Simulation summary

Within ωB97M-V/C-PCM//B3LYP-D4, the combined attack of HF and H3O⁺ on an Y(OH)F(H2O)-OY(OH)2(H2O) cluster representing Y2O3 with Y–O bond rupture in aqueous medium (reactants plus 3 explicit H2O, preformed etchant complex conc. 1 M, incoming group attaches to the metal first) (remark: this method missed its lab check; the metal has fewer neighbors than in many solids, so may react far more easily than its film; the metal may hold too few waters; ωB97M-V's barriers on metals are below measured ones; forms with a further bridge, which can be much lower, were left out) is found to have a free energy of activation ΔG_act (25 °C, max. rise from reactants or any prior minimum) of 62.0 kJ mol⁻¹ and a log10 of the per-bond transition state theory rate in s⁻¹ at 25 °C with 1 M preformed etchant complex of 1.9.